Crystal & Space group & Functional & B$_{0}$ [GPa] \\
\hline
HgTl$_{2}$Sb & P4/mmm & r²SCAN+rVV10 & 44 \\
Cr$_{2}$Co$_{21}$B$_{6}$ & Fm-3m & r2SCAN & 207 \\